- Si diffusion along the Σ3 (110) twist grain boundary in bcc W: RPBE (remark: the same calculation in r2SCAN missed its lab check) activation energy for migration of the Si–vacancy pair on W sites along [1-12] 1.75 eV, activation energy for migration of the Si–vacancy pair on W sites along [1-1-1] 1.75 eV